First-principles data

At the PET-OMAD-S (machine-learned potential) level, Ca₄LaSe₆Y [C2/m] shows a V/N of 25.1 A^3/atom.
According to DFT-HSE06, Al₂MgSe₄ [I4̄2m] (-1.5% equibiaxial strain in (001)) has a V/N of 24.9 A^3/atom.